Simulation summary

crystal  symmetry  system  theory  remark  net spin moment [μ_B/atom]
SrCo2Sb2  I4/mmm  (101) surface, 12.0 Å film  BEEF-vdW  -  0.40
GaRh2Mn(110) surface  Fm-3m, No. 225  8.4 Å thick layer  HISS  -  1.28
VCl2I  Cmcm, No. 63  -  optPBE-vdW  -  0.50
Co3Cr  -  (0001) slab, about 8 Å thick, with iron in place of the outermost cobalt  PBEsol  doubtful  0.66
BiCuTlCl6(100) surface  C2, No. 5  3.5 Å thick layer  LDA  -  0.11
Pt5In  -  (010) film, about 12 Å thick, with Ni for the outermost Pt  HISS  -  0.35
CuCo3  P4/mmm, No. 123  -  r2SCAN  -  1.32
RhIrCa2O6  C2/m, No. 12  -  PBEsol  -  0.01
NiPt2Co(11-20) surface  R-3m, No. 166  5.3 Å thick layer  vdW-DF-cx  -  0.88
NiAu2  -  (001) film, about 13 Å thick, with Pd for the outermost Au  LDA  -  0.19
Al3CoTa2(10-10) surface  P6_3/mmc, No. 194  4.4 Å thick layer  r2SCAN  -  0.21
CoFe5Mn2(100) surface  I4mm, No. 107  9.8 Å thick layer  r2SCAN  -  2.89